Computed values

crystal & symmetry & system & functional & remark & net magnetization [μ_B/atom] \\
\hline
SrLaNiO4 & I4mm & (100) slab, 7.6 Å film & HSE12 & - & 0.12 \\
Co2Te2ClBr & Pmm2 & - & DFT (LDA) & - & 0.00 \\
Fe3Ge & Pm-3m & (311) surface, 4.3 Å film & hybrid DFT (HSE06) & doubtful: the cells may differ in a second way, such as a distortion that only some of them made, so their differences needn't come from the stated change & 2.21 \\
Mn2SnF6 & P-31m & - & DFT (r2SCAN) & - & 1.11 \\
MoVSe2Te2 & Pm & 2D slab, 3 layers & hybrid DFT (HSE06) & - & 0.17 \\
Z-phase TaCrN & - & (100) slab, 4.5 Å film & TM & doubtful & 0.38 \\
ZrMnZn4 & F-43m & - & DFT (r2SCAN) & - & 0.21 \\
TaFeRhZn & F-43m & (110) slab, 4.2 Å film & vdW-DF & - & 0.31 \\
Mn2Fe5Co & P-6m2 & (11-20) surface, 4.9 Å film & DFT (r2SCAN) & - & 3.11 \\
NiCu & C2/m & - & DFT-PBEsol & - & 0.09 \\
CaLa2RhS2O4 & P-1 & - & hybrid DFT (HSE06) & - & 0.10 \\
U2PN2 & P-3m1 & (11-20) surface, 7.5 Å film & DFT (r2SCAN) & - & 0.60 \\